## Hf₄Pd₇Ga₆ in Im3̄m
r2SCAN results
plasma energy ħω_p: 2.62 eV
vF,rms: 3.08 ×10⁵ m/s
resistivity–mean free path product (ρλ): 22.9 ×10⁻¹⁶ Ω m²

## CuAu₆ in P4/mmm
r2SCAN results
plasma energy ħω_p: 5.86 eV
vF,rms: 10.2 ×10⁵ m/s
resistivity–mean free path product (ρλ): 15.8 ×10⁻¹⁶ Ω m²
lowest free-carrier plasma energy: 5.84 eV
maximum Drude plasma frequency: 5.90 eV
product of resistivity and electron mean free path along the most favourable axis: 15.2 ×10⁻¹⁶ Ω m²

## Y₃Cu₂Zn in P4/mmm
r2SCAN results
plasma energy ħω_p: 4.26 eV
vF,rms: 5.01 ×10⁵ m/s
resistivity–mean free path product (ρλ): 13.9 ×10⁻¹⁶ Ω m²
lowest free-carrier plasma energy: 3.95 eV
maximum Drude plasma frequency: 4.40 eV
product of resistivity and electron mean free path along the most favourable axis: 13.1 ×10⁻¹⁶ Ω m²

## Er₂MgGe₂ in P4/mbm
r2SCAN results
plasma energy ħω_p: 2.75 eV
vF,rms: 5.16 ×10⁵ m/s
resistivity–mean free path product (ρλ): 34.7 ×10⁻¹⁶ Ω m²
lowest free-carrier plasma energy: 2.41 eV
maximum Drude plasma frequency: 3.34 eV
product of resistivity and electron mean free path along the most favourable axis: 23.5 ×10⁻¹⁶ Ω m²

## LaPd4In3 in R-3m
r2SCAN results
plasma energy ħω_p: 5.32 eV
vF,rms: 6.70 ×10⁵ m/s
resistivity–mean free path product (ρλ): 12.4 ×10⁻¹⁶ Ω m²
lowest free-carrier plasma energy: 3.85 eV
maximum Drude plasma frequency: 5.92 eV
product of resistivity and electron mean free path along the most favourable axis: 10.0 ×10⁻¹⁶ Ω m²

## Ir₂PtZn₆ in P6/mmm
r2SCAN results
plasma energy ħω_p: 5.62 eV
vF,rms: 7.66 ×10⁵ m/s
resistivity–mean free path product (ρλ): 12.5 ×10⁻¹⁶ Ω m²
lowest free-carrier plasma energy: 5.21 eV
maximum Drude plasma frequency: 5.81 eV
product of resistivity and electron mean free path along the most favourable axis: 12.3 ×10⁻¹⁶ Ω m²

## Zr5AuIn4 in P4/mmm
r2SCAN results
plasma energy ħω_p: 4.02 eV
vF,rms: 5.01 ×10⁵ m/s
resistivity–mean free path product (ρλ): 16.2 ×10⁻¹⁶ Ω m²
lowest free-carrier plasma energy: 2.75 eV
maximum Drude plasma frequency: 4.52 eV
product of resistivity and electron mean free path along the most favourable axis: 12.9 ×10⁻¹⁶ Ω m²

## Li₂ScPaSe₄ in P2/m
r2SCAN results
plasma energy ħω_p: 1.20 eV
vF,rms: 1.85 ×10⁵ m/s
resistivity–mean free path product (ρλ): 65.4 ×10⁻¹⁶ Ω m²
lowest free-carrier plasma energy: 0.27 eV
maximum Drude plasma frequency: 1.65 eV
product of resistivity and electron mean free path along the most favourable axis: 37.1 ×10⁻¹⁶ Ω m²

## C15 CaPt₂ in Fd3̄m
r2SCAN results
plasma energy ħω_p: 4.85 eV
vF,rms: 4.95 ×10⁵ m/s
resistivity–mean free path product (ρλ): 11.4 ×10⁻¹⁶ Ω m²

## La₃CoIn₃Sn₂ in P6̄2m
r2SCAN results
plasma energy ħω_p: 1.96 eV
vF,rms: 3.53 ×10⁵ m/s
resistivity–mean free path product (ρλ): 48.2 ×10⁻¹⁶ Ω m²
lowest free-carrier plasma energy: 1.94 eV
maximum Drude plasma frequency: 1.99 eV
product of resistivity and electron mean free path along the most favourable axis: 47.4 ×10⁻¹⁶ Ω m²

## HfMn2Pt9 in P4/mmm
r2SCAN results
plasma energy ħω_p: 4.26 eV
vF,rms: 3.84 ×10⁵ m/s
resistivity–mean free path product (ρλ): 11.8 ×10⁻¹⁶ Ω m²
lowest free-carrier plasma energy: 3.83 eV
maximum Drude plasma frequency: 4.46 eV
product of resistivity and electron mean free path along the most favourable axis: 10.8 ×10⁻¹⁶ Ω m²

## Hf2Ta3Ga4 in P21/c
r2SCAN results
plasma energy ħω_p: 2.58 eV
vF,rms: 2.98 ×10⁵ m/s
resistivity–mean free path product (ρλ): 23.8 ×10⁻¹⁶ Ω m²
lowest free-carrier plasma energy: 2.35 eV
maximum Drude plasma frequency: 2.87 eV
product of resistivity and electron mean free path along the most favourable axis: 19.1 ×10⁻¹⁶ Ω m²